Simulation summary

Task: estimate the GGA-PBEsol result for Y₂Co₂Te in P6̄m2, hexagonal.
Answer: elastic constant C13 66.27 GPa, elastic constant C33 139.5 GPa, elastic constant C44 48.41 GPa, largest atomic spin magnetic moment 0.408 μB, VRH Poisson's ratio 0.300 and longitudinal sound velocity v_l (polycrystalline) 4.789 km/s

Q: What does SG4 give for Mg₂Zn₄S₃Te₃ in P3m1, trigonal?
A: The elastic constant C13 is 34.94 GPa, the elastic constant C33 is 99.37 GPa, the elastic constant C44 is 13.02 GPa, the VRH Poisson's ratio is 0.345, the longitudinal sound velocity v_l (polycrystalline) is 4.220 km/s and the S-wave velocity of the polycrystalline material is 2.050 km/s.

Task: estimate the GGA-PBEsol result for Ba2AuSb in P4/mmm.
Answer: elastic constant C13 27.15 GPa, elastic constant C33 58.95 GPa, elastic constant C44 19.71 GPa, intraband plasma frequency ω_p (isotropic average) 2.752 eV, unscreened plasma energy in the basal plane 1.882 eV and intraband plasma energy for polarisation parallel to the c axis 3.954 eV

Task: estimate the GGA-PBEsol result for Sr₃Lu₂Ag₂O₅Se₂ in I4/mmm, tetragonal.
Answer: elastic constant C13 52.62 GPa, elastic constant C33 111.6 GPa, elastic constant C44 34.26 GPa, VRH Poisson's ratio 0.314, longitudinal sound velocity v_l (polycrystalline) 4.356 km/s and S-wave velocity of the polycrystalline material 2.270 km/s

Q: What does GGA-PBEsol give for CaAg₂TiS₄ in I4̄, tetragonal?
A: The elastic constant C13 is 55.84 GPa, the elastic constant C33 is 73.28 GPa, the elastic constant C44 is 3.06 GPa, the VRH Poisson's ratio is 0.455, the longitudinal sound velocity v_l (polycrystalline) is 4.177 km/s and the S-wave velocity of the polycrystalline material is 1.203 km/s.

Q: What does GGA-PBEsol give for AgMg₂AlO₄ in I4̄2m, tetragonal?
A: The elastic constant C13 is 108.8 GPa, the elastic constant C33 is 134.6 GPa, the elastic constant C44 is 57.61 GPa, the VRH Poisson's ratio is 0.354, the longitudinal sound velocity v_l (polycrystalline) is 6.474 km/s and the S-wave velocity of the polycrystalline material is 3.074 km/s.

Q: What does GGA-PBEsol give for LaScZn2 in P4/mmm?
A: The elastic constant C13 is 54.17 GPa, the elastic constant C33 is 103.0 GPa, the elastic constant C44 is 38.16 GPa, the intraband plasma frequency ω_p (isotropic average) is 4.045 eV, the unscreened plasma energy in the basal plane is 4.298 eV and the intraband plasma energy for polarisation parallel to the c axis is 3.486 eV.

Q: What does GGA-PBEsol give for Ir₃Zn in I4/mmm, tetragonal?
A: The elastic constant C13 is 236.3 GPa, the elastic constant C33 is 454.8 GPa, the elastic constant C44 is 176.7 GPa, the intraband plasma frequency ω_p (isotropic average) is 5.174 eV, the unscreened plasma energy in the basal plane is 5.609 eV and the intraband plasma energy for polarisation parallel to the c axis is 4.172 eV.